* Cl4H2Sn2 (space group #14): HSE06+D3(BJ) computed smallest direct gap 4.415 eV